{"compound": "RuS2", "space_group": "Pa-3", "system": "lattice fixed to that of FeS2", "method": "GGA-PBE", "calculated minimum direct band gap [eV]": 0.849, "measured": "unstrained RuS2 (Pa-3): smallest direct gap 1.85 eV"}